Computed values

1. Cu2O(100) with 5.6 bridging OH per nm² (a model of copper's native oxide), carrying the product of O-H* + MoO2(acac)2 → O-MoO2(acac)* + Hacac, reaction MoO2(acac)* + H2 → MoHO(OH)(acac)*, 1.43 nm² supercell, gas pressure 10 Pa: transition-state theory on optB88-vdW//r²SCAN+rVV10 (remark: not checked against measurements; the precursor's own reaction is doubtful; with estimated vibrations) log10[k(250 °C)/s⁻¹] for the adsorbed precursor state reacting -1.8
2. amorphous SiO$_2$ surface bearing 4.1 OH groups per nm², reaction O-[C3H9Si]* + TiI4 → O-TiI3* + [C3H9Si]I at a full inhibitor layer of (dimethylamino)trimethylsilane (bound by SiMe3(NMe2) + H* → SiC3H9* + C2H7N; 2.8 per nm²), less one molecule per cell,, 1.45 nm² supercell, gas pressure 10 Pa: transition-state theory on rev-vdW-DF2//r²SCAN+rVV10 (remark: not checked against measurements; one patch of a glass that a learned potential made; the slab has a lower form; with estimated vibrations) log10[k(400 °C)/s⁻¹] for the adsorbed precursor state reacting -3.7
3. amorphous Ta2O5 with 4.7 OH per nm², reaction O-H* + MoCl5 → O-MoCl4* + HCl at a full inhibitor layer of butanethiol (bound by BuSH + OH* → C4H9S* + H2O; 3.1 per nm²), less one molecule per cell,, 1.27 nm² cell, gas at 10 Pa: transition-state theory on optB88-vdW//r²SCAN+rVV10 (remark: not checked against measurements; from a constrained structure, not a true saddle; one patch of a glass that a learned potential made; the products lie above the transition state; the slab has a lower form; with estimated vibrations) log10[k(400 °C)/s⁻¹] for the adsorbed precursor state reacting 5.7
4. Cu (111), bare, reaction Ru(tmm)(CO)3 → Ru(tmm)(CO)2* + CO* (Ru(tmm)(CO)3 = tricarbonyl(trimethylenemethane)ruthenium) at a full inhibitor layer of 1,2,4-triazole (bound by triazole → C2H2N3* + ½ H2; 5.4 per nm²), less one molecule per cell,, 1.48 nm² supercell, gas pressure 10 Pa: transition-state theory on optB88-vdW//r²SCAN+rVV10 (remark: not checked against measurements; a spectator ligand has slipped on or left its metal; from a constrained structure, not a true saddle; the inhibitors move aside, over an unknown barrier; with estimated vibrations) log10[k(250 °C)/s⁻¹] for the adsorbed precursor state reacting -4.7
5. bare TaN(100), cubic phase, distorted, reaction Ru(dmbd)(CO)3 → Ru(dmbd)(CO)2* + CO* (Ru(dmbd)(CO)3 = tricarbonyl(2,3-dimethylbutadiene)ruthenium), 1.54 nm² supercell, gas pressure 10 Pa: transition-state theory on rev-vdW-DF2//r²SCAN+rVV10 (remark: this method missed its lab check on sticking probabilities; a lower path may exist; a structure isn't fully relaxed; an unconfirmed saddle; includes a rearrangement of the surface; its electronic state is in doubt; the adsorbed molecule has a nearly broken bond; the ideal slab's distortion is peculiar to this cell; with estimated vibrations) log10[k(250 °C)/s⁻¹] for the adsorbed precursor state reacting 7.8
6. amorphous HfO$_2$ surface bearing 6.7 OH groups per nm², reaction O-[C4H12NSi]* + Hf(NEtMe)4 → O-Hf(NEtMe)3* + [C4H12NSi]NEtMe (Hf(NEtMe)4 = tetrakis(ethylmethylamido)hafnium) at a full inhibitor layer of bis(dimethylamino)dimethylsilane (bound by SiMe2(NMe2)2 + H* → SiC4H12N* + C2H7N; 1.7 per nm²), 1.19 nm² supercell, gas pressure 10 Pa: transition-state theory on optB88-vdW//r²SCAN+rVV10 (remark: not checked against measurements; a higher saddle may lie on the way; from a constrained structure, not a true saddle; one patch of a glass that a learned potential made; other bonds change too; the true top may be higher; with estimated vibrations) log10[k(250 °C)/s⁻¹] for the adsorbed precursor state reacting -7.2
7. pristine TiN(100), reaction Co(CO)3(NO) → Co(CO)2(NO)* + CO*, 1.16 nm² supercell, gas pressure 10 Pa: transition-state theory on optB88-vdW//r²SCAN+rVV10 (remark: r2SCAN+rVV10 missed its lab check on sticking probabilities; from a constrained structure, not a true saddle; its electronic state is in doubt; the adsorbed molecule has a nearly broken bond; with estimated vibrations) log10[k(250 °C)/s⁻¹] for the adsorbed precursor state reacting 6.9
8. native oxide of Co metal (wurtzite CoO(0001) model, 5.7 bridging OH groups per nm²), reaction Ru(tmm)(CO)3 → C7H5O3Ru* + H* (by C-H scission, and then H2O leaves to the gas; Ru(tmm)(CO)3 = tricarbonyl(trimethylenemethane)ruthenium) at a full inhibitor layer of butylphosphonic acid (bound by BuPO3H2 → PC4H10O3* + H*; 2.8 per nm²), 1.40 nm² supercell, gas pressure 10 Pa: transition-state theory on HSE06-D3(BJ)//r²SCAN+rVV10 (remark: not checked against measurements; from a constrained structure, not a true saddle; the highest top is that of the by-product's leaving; with estimated vibrations) log10[k(250 °C)/s⁻¹] for the adsorbed precursor state reacting -20.9
9. W (110), bare, reaction [C4H9S]* + MoCp2H2 → H* + [C4H9S]MoH(C5H5)2 (MoCp2H2 = bis(cyclopentadienyl)dihydridomolybdenum) at a full inhibitor layer of butanethiol (bound by BuSH → C4H9S* + ½ H2; 6.1 per nm²), 1.48 nm² supercell, gas pressure 10 Pa: transition-state theory on optB88-vdW//r²SCAN+rVV10 (remark: not checked against measurements; from a constrained structure, not a true saddle; with estimated vibrations) log10[k(250 °C)/s⁻¹] for the adsorbed precursor state reacting -50.9
10. Rh (111), bare, reaction MoO2Cl2 → MoOCl2* + O*, 0.99 nm² supercell, gas pressure 10 Pa: transition-state theory on rev-vdW-DF2//r²SCAN+rVV10 (remark: this method missed its lab check on sticking probabilities; its electronic state is in doubt; r2SCAN+rVV10's magnetism here may be an artefact; with estimated vibrations) log10[k(250 °C)/s⁻¹] for the adsorbed precursor state reacting 5.6
11. Ru (0001), bare, reaction [C4H10Si]* + Ru(tmm)(CO)3 → [C4H10Si]Ru(tmm)(CO)2* + CO (Ru(tmm)(CO)3 = tricarbonyl(trimethylenemethane)ruthenium) at a full inhibitor layer of butylsilane (bound by SiH3(nBu) → SiC4H10* + H2; 6.3 per nm²), 1.57 nm² supercell, gas pressure 10 Pa: transition-state theory on optB88-vdW//r²SCAN+rVV10 (remark: not checked against measurements; from a constrained structure, not a true saddle; the reference layer relaxed to a lower form; with estimated vibrations) log10[k(250 °C)/s⁻¹] for the adsorbed precursor state reacting -76.0
12. Mo(110), with half a layer of O in threefold hollows (2×1), reaction [C6H5N]H* + Hf(NMe2)4 → [C6H5N]Hf(NMe2)3* + HNMe2 (Hf(NMe2)4 = tetrakis(dimethylamido)hafnium) at a full inhibitor layer of aniline (bound by aniline → C6H6N* + ½ H2; 3.9 per nm²), less one molecule per cell,, 1.82 nm² cell, gas at 10 Pa: transition-state theory on rev-vdW-DF2//r²SCAN+rVV10 (remark: not checked against measurements; from a constrained structure, not a true saddle; with estimated vibrations) log10[k(250 °C)/s⁻¹] for the adsorbed precursor state reacting -9.4
13. β-Si$_3$N$_4$(0001) with 6.0 OH/nm² and 6.0 NH/nm², reaction O-H* + Ru(C6H6)(chd) → O-Ru(chd)(C6H6·H)* (Ru(C6H6)(chd) = (benzene)(1,3-cyclohexadiene)ruthenium), 1.50 nm² supercell, gas pressure 10 Pa: transition-state theory on rev-vdW-DF2//r²SCAN+rVV10 (remark: this method missed its lab check on sticking probabilities; a lower path may exist; the slab has a lower form; with estimated vibrations) log10[k(250 °C)/s⁻¹] for the adsorbed precursor state reacting -1.3
14. amorphous Al$_2$O$_3$ surface bearing 7.2 OH groups per nm², reaction [C8H11O2Si]* + Mo(CO)6 → [C8H11O2Si]Mo(CO)5* + CO at a full inhibitor layer of trimethoxy(phenyl)silane (bound by SiPh(OMe)3 + H* → SiC8H11O2* + CH4O; 1.8 per nm²), less one molecule per cell,, 1.11 nm² supercell, gas pressure 10 Pa: transition-state theory on HSE06-D3(BJ)//r²SCAN+rVV10 (remark: not checked against measurements; one patch of a glass that a learned potential made; the slab has a lower form; with estimated vibrations) log10[k(250 °C)/s⁻¹] for the adsorbed precursor state reacting -2.7
15. Si(100)-(2×1), with one NH2 and one H on each dimer, and every NH2 on the same side of the row, reaction Si-H* + Hf(MeCp)2Me(OMe) → Si-Hf(MeCp)2(OMe)* + CH4 (Hf(MeCp)2Me(OMe) = methoxo(methyl)bis(methylcyclopentadienyl)hafnium), 1.18 nm² cell, gas at 10 Pa: transition-state theory on ωB97M-V//r²SCAN+rVV10 (remark: r2SCAN+rVV10 missed its lab check on sticking probabilities; crowded by its periodic images; with estimated vibrations) log10[k(250 °C)/s⁻¹] for the adsorbed precursor state reacting -5.2
16. hydrogen-passivated Si$_{0.5}$Ge$_{0.5}$(100)-(2×1) surface with a single H on every dimer atom, reaction GeCl4 → GeCl3* + Cl* (opening one of the surface's Si-Ge bonds), 1.22 nm² supercell, gas pressure 10 Pa: transition-state theory on HSE06-D3(BJ)//r²SCAN+rVV10 (remark: r2SCAN+rVV10 missed its lab check on sticking probabilities; a lower path may exist; an upper limit; one random arrangement of the alloy; other bonds change too; with estimated vibrations) log10[k(250 °C)/s⁻¹] for the adsorbed precursor state reacting -3.3
17. disordered RuO2 layer on Ru(0001), with 3.8 OH per nm² (a model of ruthenium's native oxide), reaction [C5H5N]* + Ru(tmm)(CO)3 → [C5H5N]Ru(tmm)(CO)2* + CO (Ru(tmm)(CO)3 = tricarbonyl(trimethylenemethane)ruthenium) at a full inhibitor layer of pyridine (bound by pyridine → pyridine*; 1.9 per nm²), 1.57 nm² cell, gas at 10 Pa: transition-state theory on rev-vdW-DF2//r²SCAN+rVV10 (remark: not checked against measurements; an upper limit; from a constrained structure, not a true saddle; its electronic state is in doubt; one patch of a glass that a learned potential made; other bonds change too; the reference layer relaxed to a lower form; the true top may be higher; with estimated vibrations) log10[k(250 °C)/s⁻¹] for the adsorbed precursor state reacting -14.2
18. amorphous MoO3 with 4.1 OH per nm² (a model of molybdenum's native oxide), reaction MoCl5 → MoCl4* + Cl* at a full inhibitor layer of acetic acid (bound by AcOH + OH* → C2H3O2* + H2O; 4.1 per nm²), less one molecule per cell,, 1.46 nm² cell, gas at 10 Pa: transition-state theory on HSE06-D3(BJ)//r²SCAN+rVV10 (remark: not checked against measurements; from a constrained structure, not a true saddle; its electronic state is in doubt; may be too low, as electrons probably enter the slab's coarsely sampled conduction band; one patch of a glass that a learned potential made; the reference layer relaxed to a lower form; with estimated vibrations) log10[k(400 °C)/s⁻¹] for the adsorbed precursor state reacting 10.1
19. amorphous InGaZnO4 with 6.9 OH per nm², reaction HfCl4 → HfCl3* + Cl* at a full inhibitor layer of butanethiol (bound by BuSH + OH* → C4H9S* + H2O; 5.2 per nm²), 1.16 nm² cell, gas at 10 Pa: transition-state theory on HSE06-D3(BJ)//r²SCAN+rVV10 (remark: not checked against measurements; a surface atom is drawn up, over an unknown barrier; from a constrained structure, not a true saddle; one patch of a glass that a learned potential made; the slab has a lower form; the top may be a constrained point on the way into the layer; with estimated vibrations) log10[k(250 °C)/s⁻¹] for the adsorbed precursor state reacting 5.0
20. Co (0001), bare, reaction RuCpEt(CO)2 → Ru(C5H5)Et(CO)* + CO* (RuCpEt(CO)2 = dicarbonyl(cyclopentadienyl)(ethyl)ruthenium), 0.84 nm² supercell, gas pressure 10 Pa: transition-state theory on rev-vdW-DF2//r²SCAN+rVV10 (remark: this method missed its lab check on sticking probabilities) log10[k(250 °C)/s⁻¹] for the adsorbed precursor state reacting 12.2
21. amorphous WO3 with 4.1 OH per nm² (a model of tungsten's native oxide), reaction [C2H3O2]* + MoCl5 → Cl* + [C2H3O2]MoCl4 at a full inhibitor layer of acetic acid (bound by AcOH + OH* → C2H3O2* + H2O; 3.4 per nm²), 1.46 nm² cell, gas at 10 Pa: transition-state theory on rev-vdW-DF2//r²SCAN+rVV10 (remark: not checked against measurements; from a constrained structure, not a true saddle; one patch of a glass that a learned potential made; with estimated vibrations) log10[k(400 °C)/s⁻¹] for the adsorbed precursor state reacting -1.2
22. hydroxylated m-ZrO$_2$(-111) surface (4.5 bridging OH/nm²), reaction MoO2(acac)2 → MoO2(acac)* + acac* (MoO2(acac)2 = bis(acetylacetonato)dioxomolybdenum), 1.33 nm² supercell, gas pressure 10 Pa: transition-state theory on HSE06-D3(BJ)//r²SCAN+rVV10 (remark: r2SCAN+rVV10 missed its lab check on sticking probabilities; a lower path may exist; includes a rearrangement of the surface; the saddle may be that of another motion; with estimated vibrations) log10[k(250 °C)/s⁻¹] for the adsorbed precursor state reacting 6.2